{"compound": "YMn3Al3GaO12", "space_group": "R-3", "method": "SevenNet-0 (machine-learned potential)", "remark": "not the ground state", "bulk modulus K [GPa]": 182}
{"compound": "Ba2LaRh(101) surface", "space_group": "P4/nmm", "system": "8.0 Å film", "method": "SOGGA", "work function [eV]": 2.4}